elementary step CH3C(CH2)CH3* + * → CH3C(CH2)CH2* + H* on Ru(10-11) by RPBE//rev-vdW-DF2 => E_TS − E_IS, with the adsorbed reactant as initial state 0.35 eV, transition-state level on the energy profile, with the gas-phase reactant as zero 0.00 eV
the reaction cyclo[CCCCCH(O)CH]* → CCHCH(O)CCC* on Mo(110) by rev-vdW-DF2 (remark: this method missed its lab check) => E_TS − E_IS, with the adsorbed reactant as initial state 0.44 eV